{"compound": "CuAgAs2N4", "space_group": "I-4", "method": "SOGGA", "electronic DOS in a window of about ±0.2 eV centered on the Fermi energy [states/eV per atom]": 0.295}